DFT results

At the r²SCAN level, Mo(Ga) in ordered Ga0.875Al0.125As (F-43m) (ordered alloy, Wyckoff position 4a, coordinated by 4 As at an average distance of 2.46 Å) (remark: this charge state isn't settled) shows a Bader charge on Mo for defect charge state q = 0 of 0.86 e. At the r2SCAN+rVV10 level, Mo(Ge) in ordered GeSe0.25S0.75 (P-1) (ordered alloy, Wyckoff position 2i, coordinated by 3 S at an average distance of 2.44 Å) shows a Bader charge on Mo for defect charge state q = +1 of 1.28 e, a Bader charge on Mo for defect charge state q = 0 of 1.09 e, a Bader charge on Mo for defect charge state q = -1 of 0.94 e and a Bader charge on Mo for defect charge state q = -2 of 0.82 e.